## La₄RhInGe₄ (space group C2/m)
DFT-r2SCAN results
stiffness coefficient c46: -0.5 GPa

## La₄RhIrAu₂ (space group P2/m)
DFT-r2SCAN results
stiffness coefficient c44: 32.1 GPa
stiffness coefficient c55: 31.6 GPa
stiffness coefficient c66: 25.2 GPa
stiffness coefficient c15: -10.6 GPa
stiffness coefficient c25: 10.5 GPa
stiffness coefficient c35: 0.3 GPa

## Li₂Ag₃PuO₆ (space group C2/m)
DFT-r2SCAN results
stiffness coefficient c11: 103 GPa
stiffness coefficient c12: 41.0 GPa
stiffness coefficient c13: 39.7 GPa
stiffness coefficient c22: 105 GPa
stiffness coefficient c23: 38.3 GPa
stiffness coefficient c33: 323 GPa

## Mg₂In (space group P-1)
DFT-r2SCAN results
stiffness coefficient c45: 0.1 GPa
stiffness coefficient c46: 0.7 GPa
stiffness coefficient c56: 0.7 GPa

## Pt7Sn (space group Fm-3m)
DFT-r2SCAN results
stiffness coefficient c11: 300 GPa
stiffness coefficient c12: 216 GPa
stiffness coefficient c44: 53.7 GPa

## LiVO₂ (space group C2/m)
r2SCAN+U results
stiffness coefficient c46: -13.5 GPa

## CaRuO4 (space group Pbcn)
DFT-r2SCAN results
stiffness coefficient c44: 34.4 GPa
stiffness coefficient c55: 52.1 GPa
stiffness coefficient c66: 6.1 GPa

## Au₃Sb₂F₁₈ (space group P2₁/c)
r2SCAN+rVV10 results
stiffness coefficient c44: 9.6 GPa
stiffness coefficient c55: 6.6 GPa
stiffness coefficient c66: 12.5 GPa
stiffness coefficient c15: 6.1 GPa
stiffness coefficient c25: 1.7 GPa
stiffness coefficient c35: -5.1 GPa

## C₁₂H₁₂BIN₈Pb (space group P-1)
r2SCAN+rVV10 results
stiffness coefficient c24: 1.0 GPa
stiffness coefficient c25: 1.2 GPa
stiffness coefficient c26: 7.6 GPa
stiffness coefficient c34: -0.2 GPa
stiffness coefficient c35: -1.4 GPa
stiffness coefficient c36: -0.4 GPa

## Na5Co3F14 (space group P21/c)
r2SCAN+U results
stiffness coefficient c44: 28.7 GPa
stiffness coefficient c55: 23.1 GPa
stiffness coefficient c66: 23.3 GPa
stiffness coefficient c15: -3.4 GPa
stiffness coefficient c25: -5.9 GPa
stiffness coefficient c35: -3.7 GPa

## Ca₂MgIn₂ (space group C2/m)
DFT-r2SCAN results
stiffness coefficient c11: 49.1 GPa
stiffness coefficient c12: 32.1 GPa
stiffness coefficient c13: 21.4 GPa
stiffness coefficient c22: 60.9 GPa
stiffness coefficient c23: 25.3 GPa
stiffness coefficient c33: 63.7 GPa

## La2NiIr2 (space group Immm)
DFT-r2SCAN results
stiffness coefficient c11: 195 GPa
stiffness coefficient c12: 105 GPa
stiffness coefficient c13: 79.6 GPa
stiffness coefficient c22: 179 GPa
stiffness coefficient c23: 77.0 GPa
stiffness coefficient c33: 162 GPa

## Ti₈InSb₂ (space group C2/m)
DFT-r2SCAN results
stiffness coefficient c11: 137 GPa
stiffness coefficient c12: 98.4 GPa
stiffness coefficient c13: 57.5 GPa
stiffness coefficient c22: 134 GPa
stiffness coefficient c23: 86.9 GPa
stiffness coefficient c33: 177 GPa

## MgHfZn₄ (space group P6/mmm)
DFT-r2SCAN results
stiffness coefficient c11: 207 GPa
stiffness coefficient c12: 47.6 GPa
stiffness coefficient c13: 30.3 GPa
stiffness coefficient c33: 135 GPa
stiffness coefficient c44: 33.4 GPa

## monoclinic SiP₂O₇
DFT-r2SCAN results
stiffness coefficient c11: 178 GPa
stiffness coefficient c12: 57.1 GPa
stiffness coefficient c13: 7.4 GPa
stiffness coefficient c22: 224 GPa
stiffness coefficient c23: 29.0 GPa
stiffness coefficient c33: 193 GPa

## AlPSe4 (space group I222)
r2SCAN+rVV10 results
stiffness coefficient c44: 11.1 GPa
stiffness coefficient c55: 6.9 GPa
stiffness coefficient c66: 1.3 GPa